DFT results

NiPt<sub>3</sub>Ca<sub>2</sub>Ge<sub>4</sub> (C222), Sn dopant on a Ge site (site 2 of 3), on 1 of 12 sublattice sites; r²SCAN; N(E) within ~0.4 eV of E<sub>F</sub>: 0.482 states/eV per atom
TiCu2 (Fd-3m), Mn substituting for Cu, 1 in 16; r²SCAN; N(E) within ~0.4 eV of E<sub>F</sub>: 0.901 states/eV per atom; degree of spin polarisation around E<sub>F</sub>: 24.38 %; maximum site-projected spin moment: 3.633 μ_B
RhSrPF (P4/nmm); r2SCAN+SOC; N(E) within ~0.4 eV of E<sub>F</sub>: 0.422 states/eV per atom
Al<sub>2</sub>Zn<sub>9</sub>Sc<sub>3</sub> (C2/m), neutral Zn-site vacancy (5-fold site), 28-atom supercell; TM; N(E) within ~0.4 eV of E<sub>F</sub>: 0.513 states/eV per atom